Calculated properties

| crystal | space group | method | zero-frequency electronic refractive index | high-frequency dielectric constant | RI at 589 nm | double refraction at long wavelengths | refractive-index anisotropy at 589 nm | Abbe number (ν$_d$) |
|---|---|---|---|---|---|---|---|---|
| C4H8N2O3 | P21/c | r²SCAN+rVV10 shifted to the HSE06 gap | 1.62 | 2.62 | 1.63 | 0.188 | 0.199 | 55 |